Simulation summary

When Sc on Hf's site next to a vacancy of O in HfO2 (Pca21) (in its lowest form at each charge) is calculated with r²SCAN (remark: the supercell may bias an open shell's anisotropy; not checked against measurements), the strain derivative of the formation energy in charge state 0 under tensile biaxial strain in the (001) plane is 44 meV/% and the strain coefficient of the formation energy for uniaxial stress along [100], tension positive, charge state q = 0 is 23 meV/%.